compound	symmetry	system	method	remark	result
reaction Ru(Me-amd)2(CO)2* → Ru(Me-amd)(CO)2* + Me-amd* on Ru(10-15) precovered with 10.6 B per nm²	-	1.69 nm² cell, Me-amd: N,N'-dimethylacetamidinate	r2SCAN+rVV10//rev-vdW-DF2	the same calculation in rev-vdW-DF2 missed its lab check on clean surfaces' barriers; the surface itself rearranges; the search may have missed a lower arrangement of the layer; only an estimate, as no saddle converged; it binds differently on the clean surface	change in transition-state energy from the clean surface, with both energies relative to the gas 2.82 eV
gallium(III) nitride	-	complex formed by a Fe atom occupying a Ga lattice site and Li at an interstitial site, charge +1, spin 5/2, about Cs symmetry, nucleus: N with 3 Ga at 1.94 to 1.95 Å and 1 Fe at 1.96 Å, 1.96 Å from the atom with the most spin, mean of 2 alike	r2SCAN on HSE06 geometries	-	¹⁴N NQCC -0.70 MHz; Voronoi spin population of the atom 0.190 electrons
InF3(01-12)	-	reaction In* + F* + iPrOH(g) → In(OiPr)* + HF(g) at a top In atom (originally bonded to 6 F), 1.17 nm² surface cell	rev-vdW-DF2//r2SCAN+rVV10	not checked against measurements	ΔE of ligand uptake -0.11 eV
bare wz-ZnO(10-10) surface	-	reaction GaMe3 → GaMe2* + Me* (dissociative adsorption), 1.34 nm² surface cell	transition-state theory on RPBE//r2SCAN+rVV10	r2SCAN+rVV10 missed its lab check on barriers; a lower path may exist	log10[k(100 °C)/s⁻¹], starting from the adsorbed state 5.2; log10[k(200 °C)/s⁻¹], starting from the adsorbed state 6.8; log10[k(300 °C)/s⁻¹], starting from the adsorbed state 7.8; log10[k(400 °C)/s⁻¹], starting from the adsorbed state 8.5
amorphous In-Ga-Zn oxide (In:Ga:Zn = 4:1:1)	-	H atom (neighbours In at 1.98 Å (which has 4 O), In at 2.01 Å (4 O), In at 2.12 Å (4 O); nearest O at 2.39 and 2.67 Å) at an O vacancy holding one H (charge -1; as H on metal; the missing O was bonded to 4 In; nearest metals In at 1.8 Å, In at 2.1 Å, In at 2.5 Å, In at 2.5 Å and Ga at 3.4 Å)	HSE06 on r2SCAN geometries	such values missed their lab check, which had only other elements; a learned potential made the glass; it may ionize in a larger cell; metals trap two of the electrons, and in HSE06 such forms are almost never as stable as charge +1	C_Q(²H) -0.035 MHz; asymmetry parameter of the nuclear quadrupole interaction 0.43
gas-phase silylation reaction InCl3 + Si2Cl6 → In(SiCl3)Cl2 + SiCl4	-	-	ωB97X-D3(BJ)	-	entropy of reaction at 298 K and 1 bar 7.2 J/(mol K); zero-point energy correction to the reaction enthalpy 0.5 kJ/mol
gaseous B(SiH3)	-	name: (silyl)boron	binary-encounter-Bethe (BEB) theory on Hartree-Fock orbitals with an ωB97M-V threshold	this method missed its lab check; a structure keeps a stray imaginary mode	maximum total electron-impact ionization cross section 7.03 Å²
manganese substituted for silicon at the (111) twin boundary in MnP-structured NiSi	-	area per solute atom of 1.14 nm²	RPBE	not checked against measurements; the cut leaves faces that lie above the crystal's plain ones	Rice-Wang change in work of separation per solute atom, solute left in its as-cleaved position (negative if embrittling) -0.34 eV
interstitial hydrogen in amorphous indium hafnium oxide (In:Hf = 5:1)	-	S2 (155-atom structural model)	HISS	a learned potential made the glass; the activation energy is too high, to judge by measurements on In-Ga-Zn oxides	percolation threshold energy for long-range hopping above the most stable site, charge state +1 1.36 eV
the aqueous cleavage of the Si-O bond of Si(OH)3-OH by F⁻	-	no further explicit waters, etchant at 1 mol/L, associative path	r2SCAN-D4/SMD//B3LYP-D4	this method missed its lab check; with so few waters the separated reactants lie too high, so the etchant seems too reactive	Gibbs energy change ΔG for forming the prereaction complex from the separated reactants at 25 °C -49.3 kJ/mol; free energy of the Si–F bond-forming transition state TS1 relative to the isolated reactants at 25 °C -29.7 kJ/mol; free energy of the adduct intermediate relative to the isolated reactants at 25 °C -53.1 kJ/mol; Gibbs free energy ΔG at 25 °C of the second transition state, in which the Si–O bond breaks and H is transferred, referenced to infinitely separated reactants 5.1 kJ/mol; G_rel of the product complex (25 °C, reference: infinitely separated reactants) -49.3 kJ/mol
a-InGaZnO4 with 6.9 surface OH sites per nm²	-	band of the bend of OH bonded to Ga (the lower in wavenumber of 2 such; one mode per cell) at the reacting site before the step O-H* + MoO2Cl2 → O-MoO2Cl* + HCl, cell area 1.2 nm²	r2SCAN+rVV10	not checked against measurements; one small patch, and a learned potential made the glass	integrated IR absorption intensity per cell, polarised along the surface normal 25 km/mol
diamond (carbon)	-	substitutional Zr atom, charge +1, spin 1/2, about Cs symmetry, nucleus: C with 4 C at 1.48 to 1.57 Å, 3.28 Å from the atom with the most spin, mean of 2 alike	HSE06 hybrid DFT	-	A_iso(¹³C) 11.5 MHz; axial component b of the carbon-13 hyperfine tensor (A∥ = a + 2b) 0.80 MHz; Voronoi spin population of the atom 0.006 electrons; Ns↑ − Ns↓ in the atom's PAW sphere 0.002 electrons; p-projected spin magnetization within the atom's PAW sphere 0.003 electrons
Si0.5Ge0.5(100), with OH on each dimer's Si and H on its Ge, on alternate sides of the row	-	C atom (in C4H10Al; bonded to 3 H and C; one of 2 alike) of reacted AlEt3 (split into C4H11AlO (with OH from the slab, with no bond to the surface) and C2H5 (on Si)), coverage 0.82 per nm²	r2SCAN on r2SCAN+rVV10 geometries	one random arrangement of the alloy; other products may be lower	ground-state Bader charge of C 0.05 e; C Bader charge (core-hole state, incl. hole charge) -1.09 e; adsorbate Bader electron gain in the core-hole state (overstates charge transfer) 0.08; highest minus lowest initial-state C 1s core-level shift (CLS) among like atoms 0.05 eV
uncovered (111) face of nickel	-	band of the Ni-O stretch of O bonded to Mo and Ni (2 modes per cell) at the reacting site after the step MoO2Cl2 → MoO2Cl* + Cl*, cell area 0.8 nm²	DFT (PBEsol)	the product may have lower forms	mean bond length ⟨r⟩ of the stretching bonds 1.938 Å
Si2CN4	Aea2	interstitial Mo	r2SCAN with HSE06 band edges	a lower state may be missing; less sure for a partly filled d or f shell; an unsure finite-size correction; the host's gap may be too narrow	charge-state transition level (2+/3+) referenced to the VBM 0.82 eV; charge-state transition level (2+/3+) under the CBM 4.95 eV; charge-state transition level (+/2+) referenced to the VBM 1.28 eV; charge-state transition level (+/2+) under the CBM 4.49 eV
fourth transition state in the aqueous cleavage of the Si-H bond of SiH(NH2)2-H (a cluster model of hydrogen-rich nitride or polysilazane) by HF2⁻	-	3 further explicit waters, etchant at 1 mol/L, associative path; at this point: H transfer	ωB97M-V/SMD//B3LYP-D4	-	intrinsic atomic orbital (IAO) charge on the Si center 1.64 e; intrinsic atomic orbital (IAO) charge of the departing hydrogen -0.58 e
hafnium dioxide	Pca2_1, orthorhombic	complex formed by a Ti atom occupying a Hf lattice site and H at an interstitial site, charge -3, C1 symmetry, local vibrational mode: the highest of 3	HSE06 at r2SCAN's lattice	-	ν_harm 1552 cm⁻¹
cadmium(II) telluride	F-43m, cubic	(110)[1-10] shear loading, all other σij = 0	r2SCAN meta-GGA	-	volume strain εV under 21% applied shear strain -1.6 %; volume strain εV under 24.5% applied shear strain -2.2 %; volume strain εV under 28% applied shear strain -3.0 %; volume strain εV under 31.5% applied shear strain -3.9 %; volume strain εV under 35% applied shear strain -5.0 %; volume strain εV under 38.5% applied shear strain -6.1 %
gas-phase ion-pair formation e⁻ + Hf(OMe)4(thf) → Hf(OMe)3(thf)⁺ + OCH3⁻ + e⁻	-	thf: tetrahydrofuran	PBE0-D3(BJ)//ωB97X-D3(BJ)	not checked against measurements	thermodynamic threshold energy at 0 K 7.37 eV
In-Ga-Zn oxide (amorphous, 5:1:6 metal atomic ratio)	-	O atom (bonded to 2 In and 1 Zn; 3.21 Å from the defect) at an O vacancy (charge 0; the missing O was bonded to 4 Zn; nearest metals Zn at 1.5 Å, Zn at 1.6 Å, Zn at 1.7 Å, Zn at 2.9 Å and Zn at 3.2 Å)	HSE06 on r2SCAN geometries	such values missed their lab check; a learned potential made the glass	¹⁷O QCC (C_Q) 4.58 MHz
gaseous TeCl(NEtMe)	-	name: chloro(ethylmethylamido)tellurium	binary-encounter-Bethe (BEB) theory on G0W0 levels//ωB97X-D3(BJ)	not checked against measurements	electron-impact total ionization cross section (TICS) at 70 eV 20.3 Å²; electron-impact total ionization cross section (TICS) at 100 eV 19.3 Å²; electron-impact total ionization cross section (TICS) at 200 eV 14.8 Å²; electron-impact total ionization cross section (TICS) at 500 eV 8.43 Å²; electron-impact total ionization cross section (TICS) at 1000 eV 5.05 Å²
iridium interstitial in amorphous ZrSiO4	-	charge state +1, averaged over the lowest-energy site in each cell	r2SCAN meta-GGA	this method missed its lab check; a learned potential made the glass	nearest-neighbor distance of Ir 2.04 Å
heavily cadmium-doped InAlP2 (P-4m2) with 12.5% aluminum-site substitution (1.4×10²¹ cm⁻³)	-	non-SOC calculation, ordered alloy host at its undoped r2SCAN lattice constants, periodic neutral impurity array	HSE06 on r2SCAN geometries	this method missed its lab check	theoretical Eg(charged) − Eg(neutral) for the undoped host with as many holes in jellium 0.011 eV; m*h,opt of the undoped host at matched carrier density with jellium compensation 0.664 m_0; unscreened plasma energy Ep of the host crystal with the same hole density compensated by jellium instead of dopant ions 1.68 eV
hydrolytic Si–N scission mediated by aqueous NH3 in a Si(NH2)2(OH)-NH2 cluster representing silicon nitride	-	direct reaction in 1 M etchant without forming an adduct, 3 extra explicit solvent waters	DLPNO-CCSD(T)/CBS//B3LYP-D4 plus ωB97M-V/SMD solvation	this method missed its lab check; the change with temperature is unreliable; ωB97M-V's Si-N barriers are far below those from measured etch rates	decadic logarithm of the Eyring–Polanyi rate per bond in s⁻¹ at 80 °C with etchant at 1 mol dm⁻³ 1.7
In-Ga-Zn oxide (amorphous, 3:1:1 metal atomic ratio)	-	Zn atom (bonded to 4 O at 1.87 to 2.05 Å), melt-quench model no. 7, without defects	r2SCAN meta-GGA	such values missed their lab check; a learned potential made the glass	⁶⁷Zn quadrupole coupling constant (C_Q) -26.8 MHz; asymmetry parameter of the nuclear quadrupole interaction 0.32
partially Cl-substituted H–Si(111), one H per top Si atom before 7.8 H→Cl exchanges per nm²	-	one impact of a neutral 50 eV Ar atom, normal-incidence trajectory, lateral offset 1.72 Å from Cl (2.1 Å above top) and 1.72 Å from Si (at top), T = 0 K, depths from the top host atom (positive into the slab)	r2SCAN molecular dynamics	one trajectory, not a mean	increase in potential energy at t = 0.8 fs -0.02 eV; increase in potential energy at t = 5 fs 0.04 eV; increase in potential energy at t = 9.2 fs 0.61 eV; increase in potential energy at t = 13.5 fs 3.00 eV; increase in potential energy at t = 17.9 fs 7.16 eV; increase in potential energy at t = 22.5 fs 7.86 eV
tantalum mononitride	P-62m, hexagonal	migration of the Au interstitial	PBEsol on r2SCAN geometries	not checked against measurements; may not be converged with the cell's size	formation energy of the highest transition state for Au migration, referenced to bulk Au 12.54 eV
SiH2Cl/Si-terminated CoSi2(111) with an Cl precoverage of 9.0 nm⁻²	-	surface cell area 1.12 nm²	rev-vdW-DF2	may include a further rebuilding of the surface	q_Bader(ads) 0.03 e; ΔΦ (after minus before adsorption) -0.33 eV; highest harmonic wavenumber of the adsorbate 2136 cm⁻¹
Nb4N3	I4/mmm, tetragonal	Mn impurity, chemical potentials bounded by the elemental phases or spontaneous vacancy formation, competing compounds not considered	optB86b-vdW on r2SCAN geometries	the same calculation in r2SCAN missed its lab check	activation energy for Nb-vacancy-mediated diffusion at equilibrium under Nb-rich conditions, referenced to the most stable site 5.15 eV; N-rich equilibrium activation enthalpy of diffusion via V_Nb, with its most stable site as the zero of energy 3.14 eV
step NH3* + O* → NH2* + OH* on Ir(111) with a preadsorbed O coverage of 9.7 nm⁻²	-	surface cell area 1.03 nm²	RPBE//rev-vdW-DF2	not checked against measurements; the layer rearranges into a higher form than its reference, and a lower one may exist; the search may have missed a lower arrangement of the layer	ΔrE for separately adsorbed species 0.56 eV
alpha-aluminium oxide	-	Ni atom occupying an Al lattice site, charge -2, spin 1/2, about C1 symmetry, nucleus: Ni with 4 O at 1.97 to 2.24 Å, part of the defect and with the most spin	PBEsol on HSE06 geometries	transition-metal guests' couplings missed their lab check; much of the isotropic part may be the PAW potential's error; the orbital term is left out, and may be large	⁶¹Ni isotropic hyperfine coupling constant a_iso 65.0 MHz
substitutional zinc (Zn_Al) near the interface in an amorphous Al2O3-on-InGaZnO4 stack, both layers amorphous	-	within a-Al2O3, 0.4 Å beyond interface 2, first shell of 4 O	HSE06 hybrid DFT	one site in one model	net spin moment of the cell at charge +1 0.00 Bohr magnetons; length of the shortest bond formed by the Zn atom, with O, charge state +1 1.829 Å; net atomic charge on the Zn atom from IAO population analysis, charge state +1 1.54 e